Simulation summary

Formula & Space group & Theory & Root-mean-square displacement of Ag along one axis at 0 K [angstrom] & Root-mean-square displacement of Sr along one axis at 0 K [angstrom] & Root-mean-square displacement of Sb along one axis at 0 K [angstrom] & Root-mean-square displacement of O along one axis at 0 K [angstrom] \\
\hline
Sr$_3$AgSbO$_6$ & No. 167 & DFT-r2SCAN & 0.048 & 0.040 & 0.030 & 0.059 \\